Calculated properties

According to r2SCAN+rVV10, Mg3Be4Te7 (C2) has a calculated band gap of 2.5 eV. According to r2SCANh, Sr2YSbO6 (Fm-3m) has a formation energy of -2.9 eV per atom. According to r2SCAN, an ordered Ta$_{0.5}$Nb$_{0.5}$N(100) slab (Pmm2) has a surface energy of 3.3 J/m². At the r2SCAN level, Au$_2$VTa$_2$C$_2$ (R-3m) shows a volume of 14 Å³ per atom. At the r2SCAN level, a Ta$_4$Ti$_4$Sc$_{17}$C$_{21}$(001) slab (P-1) shows a surface energy of 2.0 J/m². According to r2SCAN+rVV10, Sc$_3$Cd$_2$YTe$_8$ (R-3m) has a calculated band gap of 0.2 eV. At the r2SCAN+rVV10 level, In$_2$Pt$_2$K (I4/mmm) shows a density of 9.44 g/cm³, an energy above competing phases of 66 meV/atom, a cohesive energy of 4.12 eV/atom and a states at Fermi level of 0.50 per eV per atom. At the HSE06 level, ordered Sr$_{0.25}$Ca$_{0.75}$Sn$_{1.5}$Ge$_{0.5}$P$_2$ (R-3m) shows a calculated band gap of 0.0 eV. At the the study of adsorption in HSE06 (starting from r2SCAN's structures) level, a Nb$_9$NaC$_6$Se$_6$(0001) slab (P-31m) shows an adsorption energy of O by HSE06 of 2.23 eV. At the r2SCAN+rVV10 level, a CuBS$_2$(010) slab (Pna2$_1$) (a different cut) shows a surface energy of 0.5 J/m². According to r2SCAN, RhRbTe$_2$ (R-3m) has a shear modulus of 25 GPa and a Young's modulus of 62 GPa. According to r2SCAN, Ga$_2$FeMn (P4/mmm) has a mean energy of a set of vacancies of 1.16 eV. According to r2SCAN, Ti$_4$Ga$_2$N$_3$ (P-3m1) has a volume of 12 Å³ per atom. At the r2SCAN+rVV10 level, NaOH·H$_2$O (P2$_1$/c) shows a formation energy of -1.3 eV per atom. In experiments on NaOH(H2O) (Pbca), the formation enthalpy is -1.2521 eV/atom. At the HSE06 level, TiCs$_2$O$_3$ (Cmcm) shows a calculated band gap of 5.1 eV. At the r2SCAN+rVV10 level, the (001) surface of CsYTe4 (I4/mcm) shows a surface energy of 0.3 J/m².